Relaxed structures from a DFT study of the aqueous cleavage of the Si-N bond of SiF-NH at a corner of the cage Si4(NH)6, whose other corners bear H (a cluster model of silicon nitride) by HF; 3 further explicit waters

They can include metastable forms and fragments. Learned potentials proposed many of the starting structures.

An intermediate (2 F, 16 H, 6 N, 3 O and 4 Si atoms, singlet), relaxed in B3LYP-D4 in a continuum of water:
31
pbc="F F F"
F 0.666 2.488 -1.904
Si 0.37 1.104 -1.037
N -1.163 0.238 -1.237
Si -1.884 -0.496 0.12
N -2.25 0.631 1.356
Si -0.891 1.623 1.823
N 0.298 0.55 2.518
Si 0.972 -0.558 1.399
N -0.529 -1.532 0.9
N 1.513 0.194 -0.035
N -0.211 2.183 0.346
F 1.028 0.291 -2.466
O 2.126 3.563 1.091
O 0.71 -2.252 -3.256
O 0.356 -3.533 -0.875
H -1.213 -0.342 -2.076
H -2.968 -1.437 -0.198
H -2.866 0.293 2.099
H -1.278 2.679 2.775
H 0.949 0.957 3.193
H 1.944 -1.504 1.965
H -0.911 -2.018 1.724
H 2.139 -0.395 -0.589
H -0.791 2.92 -0.066
H 0.809 -1.309 -2.991
H 1.292 3.086 0.819
H 1.927 4.5 0.95
H 0.451 -3.113 -1.767
H -0.076 -2.272 -3.822
H -0.234 -2.292 0.235
H -0.285 -4.249 -0.995
